[rVV10] ordered AlTe0.5Se0.5 (P-6m2, hexagonal): lowest zone-center optical phonon frequency (negative if imaginary) = 20.54 cm⁻¹
[PET-OMat-S (machine-learned potential)] ZrSnO4 (I-4m2): lowest zone-center optical phonon frequency (negative if imaginary) = 136.1 cm⁻¹, mean phonon thermal conductivity κph at a temperature of 300 K = 15.44 W m-1 K-1, lattice thermal conductivity perpendicular to the c axis at 300 K = 18.47 W m-1 K-1, κL along the c axis at 300 K = 9.367 W m-1 K-1, lattice thermal conductivity (κxx + κyy + κzz)/3 at 300 K with one isotope per element = 15.66 W m-1 K-1
[HSE06] SrH2PbO2Br2 (Cm, monoclinic): mean interatomic distance between bromine and its 2 nearest neighbouring atoms = 2.861 Å
[PBEsol on HSE06 bands + SOC] SnS (P3m1), +0.75% biaxial strain in the (0001) plane: 300 K electron mobility averaged over x, y and z = 97.67 cm2/V·s, μn (∥ strain plane, avg., 300 K) = 108.0 cm2/V·s, cross-plane electron mobility (normal to the strained plane, 300 K) = 77.06 cm2/V·s [experiment: SnS (Pnma): electron mobility = 8.3 cm²/(V s) (polycrystal, n-type, grain-boundary scattering present)]
[LDA] K3AgZn2Se4 (Cm) (remark: doubtful): hole effective mass (harmonic mean over directions) = 5.114 m_e
[GGA-PBEsol] NiCoBaP2 (I-4m2, tetragonal): electronic density of states near the Fermi level (within about 0.2 eV) = 0.893 states/eV per atom, spin polarization near EF = -10.75 %, Hill-averaged shear modulus GH = 41.33 GPa, E_VRH = 107.0 GPa, elastic stiffness c11 = 166.8 GPa, elastic stiffness c12 = 26.66 GPa
[HSE06] Cu3Au (P63/mmc, hexagonal), on the lattice of PdCu3: electronic density of states near the Fermi level (within about 0.2 eV) = 0.241 states/eV per atom
[LAK] Al2NiAgTi2 (P-6m2, hexagonal) (remark: doubtful: it includes the strain energy of another functional's geometry): enthalpy of formation = -0.20 eV per atom
[SG4] Zr4SiGe3Te2Se2 (Fmm2) (remark: doubtful: it relaxed to a cell whose proportions differ from the given one's by over 8%): excess enthalpy over a mechanical mixture of P4mm Zr2Si2TeSe and P4mm Zr2Ge2TeSe = 2.937 meV/atom
[r²SCAN] GaAlP2 (R3m), at 3 GPa: cell volume per atom = 19.7 Å³/atom
[r2SCAN+D4] AlZn2AgS3O (Cm, monoclinic): static dielectric constant ε0 = 8.8
[r²SCAN] Rb2InH5 (I4mm): cell volume per atom = 20.3 Å³/atom
[PET-MAD-S 1.6 (machine-learned potential)] Cd2SiO4 (Fddd, orthorhombic): cell volume per atom = 12.5 Å³/atom
[LDA] ZrGe2 (Fddd, orthorhombic): electronic density of states near the Fermi level (within about 0.2 eV) = 0.313 states/eV per atom
[GGA-PBEsol] TiHf3C2N2 (Cmmm, orthorhombic): electronic density of states near the Fermi level (within about 0.2 eV) = 0.279 states/eV per atom, Hill-averaged shear modulus GH = 199.3 GPa, E_VRH = 477.4 GPa, Hill-averaged Poisson ratio = 0.198, speed of sound (longitudinal, polycrystalline) = 6.744 km/s, transverse acoustic velocity vT in polycrystalline form = 4.139 km/s
[GGA-PBEsol] InSb2S (P-1, triclinic): lowest zone-center optical phonon frequency (negative if imaginary) = 40.28 cm⁻¹
[r²SCAN] MoWTaN3 (R3, rhombohedral): cell volume per atom = 10.3 Å³/atom
[r²SCAN] PdBaO3 (P63mc, hexagonal): static dielectric constant ε0 = 15.0
[r²SCAN] MgSbS2I (C2/m, monoclinic): ⟨ε∞⟩ = 6.914, directionally averaged long-wavelength refractive index = 2.629
[HSE12] AgCuZnSiSe4 (I-4), +1% biaxial strain in the (100) plane: theoretical VBM–CBM gap = 1.79 eV
[r2SCAN+rVV10] MoPt (P4/mmm): cell volume per atom = 15.0 Å³/atom
[HSE06] PdCsO6I (P312, trigonal) (remark: without LO-TO splitting): maximum zone-center phonon frequency (no LO-TO splitting) = 698 cm⁻¹
[HSE06] GaHg2AgSeS3 (Cm, monoclinic): theoretical VBM–CBM gap = 1.03 eV
[r²SCAN] Ga5InBa4Si2 (Imm2, orthorhombic): enthalpy of formation = -0.54 eV per atom